Calculated properties

r2SCAN run on FeK₂IO₆ [R3] finished: ΔE_f = -1.24 eV atom⁻¹
r2SCAN run on Li7NbN4 [I-42m] finished: mass density = 2.78 g/cm3, decomposition energy ΔE_d (compound minus competing phases) = 42 meV atom⁻¹, E_coh = 3.91 eV atom⁻¹
r2SCAN run on sodium barium zinc arsenide NaBaZn₃As₃ [P4/nmm] finished: ΔE_f = -0.71 eV atom⁻¹
r²SCAN+rVV10 run on thallium copper selenide TlCu₂Se₂ [I4/mmm] finished: mass density = 7.86 g/cm3, decomposition energy ΔE_d (compound minus competing phases) = -48 meV atom⁻¹, E_coh = 3.52 eV atom⁻¹, density of states at the Fermi energy = 0.43 per eV per atom
r²SCAN+rVV10 run on copper(I) sulfide [Cmcm] finished: ΔE_f = -0.19 eV atom⁻¹ [experiment: Cu2S (phase not stated): formation enthalpy -79.5 kJ/mol]
r2SCAN run on Mn₂OSe [I4̄2d] finished: magnetic moment = 0.00 μB per atom
r2SCAN run on Mn₃Sr₂PN₃ [Imm2] finished: magnetic moment = 0.00 μB per atom
r2SCAN run on ZnCrAsSe [P3m1] finished: ΔE_f = -0.46 eV atom⁻¹
HSE06 run on KSeO3 [P321] finished: calculated bandgap energy = 3.56 eV
r2SCAN run on CsAlF3 [Fm-3m] finished: mass density = 4.10 g/cm3
r2SCAN run on titanium vanadium aluminum carbide Ti₂V₂AlC₃ [P3m1] finished: volume per atom = 11.1 Å3/atom
r2SCAN run on BaAg2SnTe4 [I222] finished: mass density = 5.84 g/cm3, decomposition energy ΔE_d (compound minus competing phases) = 8 meV atom⁻¹, E_coh = 3.16 eV atom⁻¹
r²SCAN+U+rVV10 run on thallium iron chloride TlFeCl₄ [P2₁/m] finished: largest site-resolved magnetic moment = 3.89 μ_B, saturation magnetisation μ_0M_s = 0.00 T, energetic preference for ferromagnetism over the lowest-lying alternative ordering = -1.6 meV per magnetic atom
r2SCAN run on niobium aluminum boride Nb₅Al₃B [P6₃/mcm] finished: ΔE_f = -0.47 eV atom⁻¹
r2SCAN run on potassium palladium fluoride K₃Pd₄F₁₂ [P4/mmm] finished: magnetic moment = 0.00 μB per atom
r2SCAN run on V4GeBC2 [P-6m2] finished: mass density = 6.10 g/cm3, E_coh = 6.00 eV atom⁻¹, density of states at the Fermi energy = 0.426 per eV per atom